WAl (Pmma) (on the lattice of WIr) was studied in HISS, where its calculated E_gap equals 0.00 eV.
Within SevenNet-0 (machine-learned potential), GdOH (P4/nmm) is found to have an enthalpy of formation of -2.21 eV per atom.
L12 MnNi3 (Pm-3m) ([001] axis strained uniaxially by +1%) was studied in PET-OMat-S (machine-learned potential), where its lowest optical phonon frequency at Γ (imaginary shown as negative) equals 207.4 cm-1.
InGa2AlP4 (P-42m) was studied in DFT (PBEsol), where its enthalpy of formation equals -0.38 eV per atom.
PtTeSe4 (C2/m) was studied in r2SCAN+rVV10 (remark: without LO-TO splitting), where its highest Γ-point phonon frequency equals 223 cm-1.
NbNi6Ga (P4/mmm) was studied in BEEF-vdW, where its enthalpy of formation equals -0.32 eV per atom.
Ba2Rh2Si3Ge3 (C2) was studied in DFT (r2SCAN), where its a-axis length equals 6.255 angstrom, its unit-cell edge length b equals 10.38 angstrom, its length of lattice vector c equals 6.265 angstrom, its theoretical density equals 6.393 g/cc, its average distance from each atom to its closest neighbor equals 2.632 angstrom and its angle between the a and c axes of the conventional cell equals 91.00 deg.
Cs3PS4 (I-43m) was studied in hybrid DFT (HSE06), where its calculated E_gap equals 3.81 eV.
Ba3GeS5 (P-43m) was studied in DFT (PBEsol), where its relative permittivity εr (electronic contribution, averaged over directions) equals 4.999, its polarization-averaged long-wavelength refractive index equals 2.236 and its double refraction (ne − no) equals 0.000.
Cd2HgBe2S5 (R3m) was studied in MACE-MPA-0 (machine-learned potential), where its enthalpy of formation equals -0.56 eV per atom.
Within DFT (r2SCAN), CsSrIrH6 (F-43m) (remark: without LO-TO splitting) is found to have a highest Γ-point phonon frequency of 2011 cm-1.
Within DFT (PBEsol), RbIrSe2 (R-3m) is found to have a V/N of 23.4 A^3/atom.
Within PBEsol+SOC, YMn2O6 (P-31m) is found to have a magnetic moment of 0.56 μ_B/atom.
Within DFT (r2SCAN), Sr2AlNbO6 (Fm-3m) is found to have a calculated minimum direct energy gap of 3.496 eV.
SrAgIn (C2/m) was studied in DFT (r2SCAN), where its a-axis length equals 11.18 angstrom, its unit-cell edge length b equals 4.985 angstrom, its length of lattice vector c equals 8.019 angstrom, its theoretical density equals 6.207 g/cc, its average distance from each atom to its closest neighbor equals 3.023 angstrom and its angle between the a and c axes of the conventional cell equals 132.0 deg.
Within DFT (PBEsol), Mn (R-3m) (at a pressure of 15 GPa) (remark: without LO-TO splitting) is found to have a highest Γ-point phonon frequency of 324 cm-1.
Within r2SCAN+D3(BJ), GaCl2I (P-1) (at a pressure of 1 GPa) is found to have a calculated E_gap of 3.39 eV.
Within DFT (r2SCAN), Cs3OI (Pm-3m) is found to have a V/N of 40.5 A^3/atom.
Within r2SCAN+D3(BJ), In4Se3S (R3m) (at 1 GPa) is found to have a dilatation ΔV/V of -3.350 %.
Within SCAN+rVV10, Pd3Cu5 (Cmmm) (remark: doubtful) is found to have a DOS within ~0.2 eV of EF of 0.414 states/eV per atom.
Ba2AsI (R3m) was studied in TASK, where its CBM effective mass equals 0.58 m_0.
ordered Mg0.75Zn0.25Te (P-43m) (+4.5% biaxial (111) strain at constant perpendicular cell length) was studied in DFT (r2SCAN) (remark: without LO-TO splitting), where its highest Γ-point phonon frequency equals 250 cm-1.
Mg3Zn3S2Se2Te2 (P1) was studied in DFT (LDA), where its CBM effective mass equals 0.14 m_0.
H2HgNCl (Pmma) ([010] axis strained uniaxially by -0.5%) was studied in DFT (LDA), where its V/N equals 13.8 A^3/atom.